DFT results

Q: What does rev-vdW-DF2 give for InGaCl$_{2}$Br$_{2}$ (C2/m) (+2% biaxial strain in the (100) plane)?
A: The theoretical band gap is 1.80 eV.

Q: What does DFT (PBEsol) give for Zn$_{4}$GeSiO$_{8}$ (I-4)?
A: The electron effective mass is 0.29 m_e.